DFT results

formula, symmetry, system, functional, remark, result, measured
Ti2ZnN, P6_3/mmc, "Pd_{Zn}, 1 in 8", optB88-vdW, -, N(E) within ~0.4 eV of E_F 0.617 states/eV per atom, -
Ba3NiO4, R-3c, "Sn substituting for Ni, 1 in 4", rMS-RPBEl, -, total magnetization of the cell 6 μB; maximum local spin moment 1.406 μB, -
Sc2Hf2Ir3, R-3m, -, TM, -, N(E) within ~0.4 eV of E_F 0.381 states/eV per atom, -
Pt2Au(100) surface, I4/mmm, 4.2 Å film, hybrid DFT (HSE06), -, N(E) within ~0.2 eV of E_F 0.929 states/eV per atom, -
W3Sn, Pm-3n, -, WC, -, ΔH_f 0.33 eV/atom, -
SnZrO3, R-3, "sheet, 1 layer", DFT (LDA), -, electron affinity (EA) 2.79 eV, -
Ca3Pd2, R-3, "Hf_{Ca} (14-fold site), 1 in 18", DFT (PBEsol), -, N(E) within ~0.4 eV of E_F 0.450 states/eV per atom, -
HfRhP, P31m, "Rh_{Hf}⁰, 27-atom cell, from the pure elements", DFT (LDA), doubtful: it includes the strain energy of another functional's geometry, E_form 2.64 eV, -
SnGe5Se5Te, P3m1, "Bi_{Sn}, 1 in 4", hybrid DFT (HSE06), doubtful, energy of substitution 1.01 eV, -
Sn3GeS3Se5, P3m1, "V_{Se}⁰ (site 2 of 5), 48-atom cell, from the pure elements", hybrid DFT (HSE06), doubtful: it includes the strain energy of another functional's geometry, E_form 1.33 eV, -
Ta3Nb8, C2/m, "neutral Ta-on-Nb antisite (next to 3 Nb and 5 Ta), 33-atom cell", DFT (r2SCAN), -, N(E) within ~0.4 eV of E_F 1.347 states/eV per atom, -
Li6CuB4O10, P1, "V_{O}⁰ (site 8 of 10), 42-atom cell", TPSS, -, total magnetization of the cell 2 μB; maximum local spin moment 0.612 μB, -
RhPtGe2, Pmn2_1, -, DFT (r2SCAN), -, cell parameter a 3.628 angstrom; lattice parameter b 5.555 angstrom; unit cell dimension c 6.242 angstrom; crystal density 11.70 g/cm³; mean distance to the closest neighbouring atom 2.470 angstrom; separation of the closest pair of atoms 2.458 angstrom, -
IrRh3, Pm-3m, "Au_{Rh}, 1 in 24", PET-OMat-S (machine-learned potential), -, energy of substitution 0.91 eV, -
MgSbSe2Br, C2/m, "(010) surface, 7.9 Å film", hybrid DFT (HSE06), -, calculated electronic band gap 2.49 eV, -
Zn7S4Se3, R3, "neutral Se-on-S antisite (site 1 of 2), 28-atom cell, from the pure elements", hybrid DFT (HSE06), -, E_form 0.23 eV, -
CoPt2Ni4, -, "thin film exposing the (100) face, about 8 Å thick (on the ordered crystal's own axes), with Fe for the outermost Pt", DFT (r2SCAN), -, N(E) within ~0.2 eV of E_F 0.920 states/eV per atom; spin polarisation in the vicinity of the Fermi level -65.30 %; maximum local spin moment 3.210 μB, -
lithium zinc germanate (Li2ZnGeO4), Pmn2_1, -, hybrid DFT (HSE06), -, calculated minimum direct band gap 5.033 eV, -
MnNiSn(110) surface, F-43m, 10.2 Å film, DFT (r2SCAN), -, γ_surf 1.30 J/m^2, -
Ba2Pt4Ga3Sb, C222, "Sr_{Ba}, 1 in 6", r²SCAN+D3(BJ)-ATM, -, energy of substitution -0.12 eV, -
Al8NP7, P-4m2, "O_{i}⁰, 64-atom cell, from the pure elements", r²SCAN+D4, doubtful: it includes the strain energy of another functional's geometry, E_form -2.32 eV, -
Ra2ScPtO6, Fm-3m, "N substituting for O, 1 in 24", hybrid DFT (HSE06), "doubtful: the cells may be in different spin or electronic states, so their differences needn't come from the stated change", energy of substitution 3.90 eV, -
TaWN2, Cmc21, "(010) surface, 8.7 Å film", BEEF-vdW, -, electron work function 4.72 eV, -
GaB2N3, Amm2, -, rev-vdW-DF2, -, average volume per atom 10.3 Å³ per atom, -
Y2ScZn, P4mm, -, PET-OMAD-S (machine-learned potential), without LO-TO splitting, maximum zone-center phonon frequency (no LO-TO splitting) 177 cm-1, -
platinum (Pt), -, "thin film exposing the (10-10) face, about 10 Å thick", DFT (r2SCAN), -, electron work function 5.59 eV, -
L12 MnNi3, Pm-3m, -, DFT (r2SCAN), -, N(E) within ~0.2 eV of E_F 0.475 states/eV per atom; average band velocity magnitude at E_F 4.205 10⁵ m/s; spin polarisation in the vicinity of the Fermi level -30.10 %; maximum local spin moment 3.615 μB, "ordered moment = 3.18 μB (powder, for Mn, ordered, W = 0.905, neutron diffraction)"
Rh3In(100) surface, I4/mmm, 3.9 Å film, PET-OMat-S (machine-learned potential), -, γ_surf 1.64 J/m^2, -
Pt3B2, R-3c, "(10-10) surface, 3.4 Å film", DFT (r2SCAN), -, N(E) within ~0.2 eV of E_F 0.298 states/eV per atom, -
Ag4InBi, F-43m, "Bi_{Ag}⁰, 24-atom cell, from the pure elements", DFT (r2SCAN), -, E_form 0.65 eV, -
CoCu2Al4(11-20) surface, R-3m, 6.9 Å film, DFT (r2SCAN), -, mean distance to the closest neighbouring atom 2.468 angstrom; separation of the film's two opposite outermost atomic planes 5.736 angstrom; separation of the closest pair of atoms 2.353 angstrom, -
AgCu3Au4Sn4(010) surface, C2/m, 19.6 Å film, SG4, doubtful: it includes the strain energy of another functional's geometry, γ_surf 0.92 J/m^2, -